First-principles data

1. elpasolite CLLC [#225]: HSE theoretical E_gap 6.32 eV